At the HSE06 level, Cr substituting for Al in Al7GaN8 in Cm (an ordered alloy, on the 4b site with 4 N neighbours at a mean 1.89 Å) (remark: a charge may not be stable; this method missed its lab check) shows a maximum stable charge state, q_max of 2 e and a lowest stable charge state of -2 e.

At the LDA level, polar orthorhombic (Pca21) ZrO2 with Gd on 12.5% of the cation sites, Ti on 6.25% of the cation sites and compensating vacancies on 3.12% of the O sites (stress-free, one quasi-random Zr26Gd4Ti2O62 cell, single domain, axis 1 the long one and 3 along the polarization as counted from fluorite) (remark: not checked against measurements; the polar phase is strongly distorted) shows a C44 of 71 GPa, a C55 of 64 GPa and a C66 of 81 GPa.

At the r²SCAN + dilute-defect thermodynamics level, Pt on Al's site in PtAl2 in Fm-3m (remark: not checked against measurements) shows an effective defect formation energy in the stoichiometric compound at low temperature of 2.59 eV.

At the r²SCAN+rVV10 level, the reaction Hf(NMe2)4 → C8H23HfN4* + H* (by C-H scission; Hf(NMe2)4 = tetrakis(dimethylamido)hafnium) on clean (001) surface of C54-TiSi2 (1.57 nm² cell) (remark: not checked against measurements; the slab has a lower form) shows a reaction energy to the adsorbed products, relative to the separated reactants of -2.67 eV.

According to r²SCAN+rVV10 with HSE06 band edges, Al substituting for In in zinc-blende InAs in F-43m (remark: this method missed its lab check) has an only stable charge state of 0.00 e.

At the PBEsol on rescaled r²SCAN geometries level, the O-S pair (interstitial O and S on Cu's site) in Cu in Fm-3m (108-site supercell) (remark: not checked against measurements) shows a maximum binding energy among the configurations examined (attraction positive) of 0.192 eV.

At the B3LYP-D4/C-PCM level, the second transition state in the aqueous cleavage of the Si-Si bond of Si(OH)3-SiH3 (a cluster model of silicon) by HO2⁻ (keeping its O-O bond) (3 further explicit waters, etchant at 1 mol/L, associative path; at this point: Si-Si breaks) shows a length of the Si–Si bond to the leaving group of 3.162 Å and an imaginary frequency magnitude of 118 cm⁻¹.

At the transition-state theory on rev-vdW-DF2//r²SCAN+rVV10 level, WF6 adsorbed on a full inhibitor layer of acetic acid (bound by AcOH → C2H3O2* + ½ H2; 5.6 per nm²) on bare TiN(100) surface (1.78 nm² cell, gas at 10 Pa) (remark: not checked against measurements; its electronic state is in doubt; the adsorbed precursor is ionized, so this holds only at about one per cell; with estimated vibrations) shows a base-10 logarithm of the equilibrium fractional coverage of the intact adsorbate at 400 °C, without reactions of -6.4.

At the r²SCAN+rVV10 level, the reaction O-H* + Hf(NEtMe)4 → O-Hf(NEtMe)3* + HNEtMe (Hf(NEtMe)4 = tetrakis(ethylmethylamido)hafnium) at a full inhibitor layer of aniline (bound by aniline + OH* → C6H6N* + H2O; 4.2 per nm²), less one molecule per cell, on amorphous HfO2 with 6.7 OH per 100 Å² of surface (1.19 nm² cell) (remark: a surface atom is drawn up, over an unknown barrier; an unconfirmed saddle; one patch of a glass that a learned potential made) shows a d(H–N) of the reacting pair at the TS of 1.20 Å, a d(Hf–O) of the reacting pair at the TS of 3.62 Å, a d(O–H) of the reacting pair at the TS of 1.32 Å and a d(Hf–N) of the reacting pair at the TS of 2.20 Å.

At the HISS level, N vacancy close to the Si(001)/Si3N4 interface (0.2 Å into the amorphous Si3N4 from interface 2, at a site bonded to 3 Si) (remark: one site in one model; a nearby site is lower; a lower state of another sort isn't counted; the same calculation in HSE06 missed its lab check) shows a U_eff (q = +2) of 0.08 eV, a U_eff (q = +1) of 0.63 eV and a U_eff (q = 0) of 0.14 eV.

At the r²SCAN+rVV10 level, the etch step (*Ge)2(*GeF)GeF → the surface without it + GeF2(g) (GeF2 leaving, with its neighbour's F; once the site has reacted with 1 F2) on dimer-reconstructed clean (100) surface of germanium, p(2×2) with buckled dimers (1.28 nm² cell) (remark: this method missed its lab check on barriers; a lower path may exist; for the first to leave a perfect terrace; it's only for a move to another site; the saddle may be that of another motion) shows an effective barrier including desorption, defined as the largest rise from any state to a later state of 3.29 eV.

According to r²SCAN+rVV10, the reaction O-H* + Hf(OiPr)4 → O-Hf(OiPr)3* + iPrOH (Hf(OiPr)4 = tetraisopropoxohafnium) at a full inhibitor layer of bis(dimethylamino)dimethylsilane (bound by SiMe2(NMe2)2 + H* → SiC4H12N* + C2H7N; 2.1 per nm²) on amorphous SiO2 with 4.1 OH per 100 Å² of surface (1.45 nm² cell) (remark: an unconfirmed saddle; one patch of a glass that a learned potential made; the slab has a lower form) has a shorter reacting H-O distance at the transition state of 1.18 Å, a TS H···O distance, longer reacting contact of 1.23 Å, a shorter reacting Hf-O distance at the transition state of 2.13 Å and a TS Hf···O distance, longer reacting contact of 2.35 Å.

At the r²SCAN level, a single interstitial Mn atom in a-SiO2 (charge 0, mean over cells) (remark: not checked against measurements; a learned potential made the glass) shows an E_m for migration 10 Å away from the lowest-energy site of 1.95 eV.

According to PBEsol on r²SCAN geometries, the Mo interstitial defect in hydrogenated a-C with 36 at.% H (charge 0, mean over cells' lowest sites) (remark: not checked against measurements; the glass is a bond-switching model; an electronic state is unsure) has an insertion energy relative to bulk Mo of 2.21 eV and a solution energy relative to a free Mo atom of -4.91 eV.

At the PBE0-D3(BJ)//ωB97X-D3(BJ) level, the gas-phase dissociative ionization e⁻ + AsHMe → AsH + CH3⁺ + 2 e⁻ (remark: not checked against measurements) shows a 0 K thermochemical limit for the reaction of 12.50 eV.

At the LDA level, polar orthorhombic (Pca21) HfO2 with La on 12.5% of the cation sites and F on 6.25% of the anion sites (stress-free, one quasi-random Hf28La4O60F4 cell, uniform polarization reversal through the tetragonal structure) (remark: not checked against measurements; the tetragonal structure is distorted) shows an activation barrier for ferroelectric switching of 72.4 meV per formula unit, an energy of the switched state relative to the initial state, with the dopant sites unchanged of 44.7 meV per formula unit and a switched charge density along c divided by two (P_s) of 46.0 μC cm⁻².

According to HSE06, H_i migration in sapphire (Al2O3) (path: the lowest for long-range travel, charge +1) (remark: not checked against measurements) has a lowest principal component of the activation elastic dipole tensor, transition state minus the orientation average of the ground state (positive if the crystal expands) of -3.9 eV, a second-largest eigenvalue of the migration dipole tensor P_sad − ⟨P_gs⟩, ground state averaged over its orientations, positive sign for dilation of -1.6 eV and a maximum eigenvalue of the elastic dipole difference P_saddle − ⟨P_gs⟩, with ⟨ ⟩ the average over orientations (positive = expansive) of 7.8 eV.

According to r²SCAN with semicore states, an O atom (bonded to 3 In at 2.06 to 2.11 Å) in amorphous In-Ga-Zn oxide (In:Ga:Zn = 2:1:1) (defect-free, quenched sample 7) (remark: such values missed their lab check; a learned potential made the glass) has a NQCC C_Q for ¹⁷O of 5.58 MHz.

At the transition-state theory on r²SCAN+rVV10 level, the reaction Hf(NMe2)4 → Hf(NMe2)3* + NMe2* (Hf(NMe2)4 = tetrakis(dimethylamido)hafnium) on amorphous MoO3 with an OH density of 4.1 nm⁻², as a model of native Mo oxide (1.46 nm² cell, gas at 10 Pa) (remark: this method missed its lab check on sticking probabilities; an electron probably moves on adsorption; from a constrained structure, not a true saddle; one patch of a glass that a learned potential made; with estimated vibrations) shows a lg(A/s⁻¹) for the forward reaction of the adsorbed reactant, T = 250 °C of 13.1 and a log10(k/s⁻¹) from the adsorbed state at 250 °C of 3.6.

At the transition-state theory on r²SCAN+rVV10 level, the reaction C4H9* + NH3 → C4H10 + NH2* at a full inhibitor layer of butanethiol (bound by BuSH → C4H9* + S* + ½ H2; 2.7 per nm²) on clean (110) surface of tungsten (1.48 nm² cell, gas at 10 Pa) (remark: this method missed its lab check on layers' densities and losses; includes a rearrangement of the surface; the loss may only thin the layer) shows a log10(net TOF / s⁻¹) at 150 °C, without competing reactions of -6.9, a log10(net TOF / s⁻¹) at 250 °C, without competing reactions of -5.3, a log10(net TOF / s⁻¹) at 350 °C, without competing reactions of -4.1 and a log10(net TOF / s⁻¹) at 450 °C, without competing reactions of -3.3.

According to r²SCAN+rVV10, an unsupported 3-cation-layer ZrO2 (101) slab cleaved from the centrosymmetric orthorhombic Pbcn phase (indexed on a 5.0 × 5.6 × 5.2 Å cell, bare) (remark: not checked against measurements) has an E_rel of the parent crystal (reference: bulk monoclinic P21/c) of 142.5 meV per cation.

According to RPBE//r²SCAN+rVV10, the etch step (*Si)SiHCl2 + HCl(g) → *SiH + SiHCl3(g) (HCl breaking the last Si-Si back bond) on H-terminated Si(111) (one H per surface Si atom) (1.15 nm² cell) (remark: r2SCAN+rVV10 missed its lab check on barriers) has an energy barrier from the adsorbed reactants to the transition state of 1.74 eV, a relative TS energy (separated reactants = 0) of 1.78 eV, an energy barrier for the back reaction from the adsorbed product complex of 2.56 eV and an overall reaction barrier, taken as the greatest climb from any state to a later one on the energy profile including desorption of 1.78 eV.

According to PBE0-D3(BJ)//ωB97X-D3(BJ), the gas-phase dissociative electron attachment e⁻ + Pt(CO)2(PH3) → Pt(CO)2⁻ + PH3 (remark: not checked against measurements) has a 0 K thermochemical limit for the reaction of -0.06 eV.

According to B2GP-PLYP-D3(BJ)//ωB97X-D3(BJ), the gas-phase dissociative ionization e⁻ + TeOF4 → TeOF3 + F⁺ + 2 e⁻ (remark: not checked against measurements) has a 0 K thermochemical limit for the reaction of 20.53 eV.

According to RPBE + Boltzmann transport, θ-Ga2Cu (remark: the same calculation in r2SCAN missed its lab check) has a ρ_ph along the a axis at 373 K of 10.8 μΩ cm, an electron-phonon resistivity at 373 K along [001] of 12.9 μΩ cm and an orientationally averaged phonon-limited resistivity at 373 K of 11.5 μΩ cm.

At the ωB97M-V//r²SCAN+rVV10 level, the reaction Ge2H6(g) + Cl* → GeH3* + GeH3Cl(g) (exchange with a surface group; the two bonds swap partners) at a surface Ge atom next to Ge on Cl-covered Si(001)-2×1 (2.36 nm² cell) (remark: not checked against measurements) shows an E_ads before reaction (negative = bound) of -0.27 eV, an E(separated products) − E(separated reactants) of -0.39 eV and an energy of the adsorbed products relative to the separated reactants, before desorption of -0.49 eV.

At the ωB97M-V//ωB97X-D3(BJ) level, gaseous Ge(OEt)2 (name: diethoxogermanium) shows an O 2p character of the orbital vacated on vertical ionization of 41 %, a Ge 4s character of the orbital vacated on vertical ionization of 24 %, a Ge 4p character of the orbital vacated on vertical ionization of 21 %, a H 1s character of the orbital vacated on vertical ionization of 6 %, a C 2p character of the orbital vacated on vertical ionization of 5 % and an RMS radius of the orbital vacated by vertical ionization of 1.8 Å.

At the r²SCAN level, an excess Sr atom dissolved in methylated organosilicate (SiCOH), one –CH3 per Si (charge +2, mean over cells' lowest sites) (remark: this method missed its lab check; the glass is a bond-switching model) shows a distance from Sr to its nearest neighbor of 2.52 Å.

According to PBE0-D3(BJ), the gas-phase reaction Al(CH3CH(CH2)CH3)2Br → AlH(CH3CH(CH2)CH3)Br + CH3C(CH2)CH3 (remark: the same calculation in ωB97M-V missed its lab check) has a ΔH_298K of reaction of 119.9 kJ/mol and a reaction entropy at 298 K and 1 bar of 179 J/(mol K).

According to r²SCAN with semicore states, an O atom (bonded to 1 In and 3 Zn at 1.97 to 2.06 Å) in amorphous In-Zn-O with In:Zn = 2:1 (defect-free, quenched sample 1) (remark: such values missed their lab check; a learned potential made the glass; the sign means little, as η is near 1) has a NQCC C_Q for ¹⁷O of -0.86 MHz.

At the ωB97X-D3(BJ) level, gaseous SiF3I (name: trifluoroiodosilane) shows a Hirshfeld charge of the silicon atom of 0.53 e, a partial charge per F atom (Hirshfeld) of -0.18 e and a Hirshfeld charge of the iodine atom of 0.00 e.

According to r²SCAN + Landauer transport, C at the asymmetric 61.9° grain boundary (1 -5 5)/(-7 -1 1) (Σ17) in bcc Mo (lowest arrangement found, 1.41 solute atoms per nm²) (remark: this method missed its lab check on pure metals' clean boundaries) has a solute-induced increase in specific grain boundary resistance of 0.112 fΩ m², a RA product of 1.06 fΩ m², an electron reflection coefficient R (mean), (1 -5 5) side incidence of 54.9 %, an electron reflection coefficient R (mean), (-7 -1 1) side incidence of 57.4 % and a Landauer G/A of 0.5275 ×10¹⁵ S/m².